DFT results

[DFT-PBEsol] ZrSiO4 (I4_1/amd, No. 141), interstitial carbon (C_i) diffusion, path: the lowest for long-range travel along one line, charge -2 (remark: a rival form or path lies close; not checked against measurements): pressure derivative of the migration barrier, dE_m/dP = -8.7 Å^3, dE_m/dε for in-plane biaxial strain, (001) plane (ε > 0 in tension) = 260 meV/%, lower limit over orientations of the slope of hopping barrier versus tensile strain, uniaxial loading along [100] = 61 meV/%, highest change in migration barrier per unit tensile strain over all orientations, uniaxial stress along [100] = 185 meV/%
[DFT-PBEsol] ZB GaAs, arsenic-vacancy-assisted migration of arsenic-site tellurium, path: the lowest for long-range travel, charge -2 (remark: a rival form or path lies close; the same calculation in r2SCAN missed its lab check): pressure derivative of the migration barrier, dE_m/dP = -8.7 Å^3, dE_m/dε for in-plane biaxial strain, (001) plane (ε > 0 in tension, min. over orientations) = -48 meV/%, biaxial strain sensitivity of the activation energy for migration, (001) plane, tension positive, signed maximum over orientations = 118 meV/%, lower limit over orientations of the slope of hopping barrier versus tensile strain, uniaxial loading along [110] = -96 meV/%, highest change in migration barrier per unit tensile strain over all orientations, uniaxial stress along [110] = 138 meV/%
[DFT-HSE06] Si2N2O (Cmc2_1, No. 36), interstitial nickel (Ni_i) diffusion, path: the lowest for long-range travel along one line, charge +1 (remark: a rival form or path lies close; not checked against measurements): pressure derivative of the migration barrier, dE_m/dP = 3.6 Å^3
[DFT-PBEsol] theta-Al2O3 (C2/m), Co migration by the interstitial mechanism, path: the lowest for long-range travel along one line, charge 0 (remark: a rival form or path lies close; not checked against measurements): pressure derivative of the migration barrier, dE_m/dP = 0.5 Å^3
[DFT-r2SCAN] Cu2O (Pn-3m), Ca migration by the interstitial mechanism, path: the lowest for long-range travel, charge +2 (remark: a rival form or path lies close; not checked against measurements): pressure derivative of the migration barrier, dE_m/dP = -10.7 Å^3, dE_m/dε for in-plane biaxial strain, (001) plane (ε > 0 in tension, min. over orientations) = -18 meV/%, biaxial strain sensitivity of the activation energy for migration, (001) plane, tension positive, signed maximum over orientations = 94 meV/%, lower limit over orientations of the slope of hopping barrier versus tensile strain, uniaxial loading along [110] = -38 meV/%, highest change in migration barrier per unit tensile strain over all orientations, uniaxial stress along [110] = 43 meV/%
[DFT-r2SCAN] wurtzite ZnO (P6_3mc, No. 186), interstitial iron (Fe_i) diffusion, path: the lowest for long-range travel within one plane, charge +2 (remark: a rival form or path lies close; not checked against measurements): pressure derivative of the migration barrier, dE_m/dP = 2.9 Å^3
[DFT-PBEsol] Nb (Im-3m, No. 229), niobium-vacancy-assisted migration of niobium-site tin, path: the lowest for long-range travel (remark: a rival form or path lies close; an unconfirmed saddle; this method missed its lab check): pressure derivative of the migration barrier, dE_m/dP = 0.5 Å^3
[DFT-HSE06] rhombohedral LaAlO3 (R-3c), Br migration by the interstitial mechanism, path: the lowest for long-range travel, charge -1 (remark: rough, as the host's stress is far from linear; a rival form or path lies close; an unconfirmed saddle; not checked against measurements): pressure derivative of the migration barrier, dE_m/dP = 0.8 Å^3, dE_m/dε for in-plane biaxial strain, (001) plane (ε > 0 in tension) = 7 meV/%, lower limit over orientations of the slope of hopping barrier versus tensile strain, uniaxial loading along [100] = -57 meV/%, highest change in migration barrier per unit tensile strain over all orientations, uniaxial stress along [100] = 37 meV/%